Computed values

an O vacancy with added F near the interface of amorphous Al2O3 on amorphous SiO2, 0.6 Å into the amorphous Al2O3 from interface 1 by HSE06 (remark: one site in one model; a lower structure may be missing; includes a wider rearrangement of the stack; an unsure charge correction; not checked against measurements) => energy to release F to an interstitial site 4.7 Å into amorphous SiO2, Fermi level at the VBM of amorphous Al2O3 4.74 eV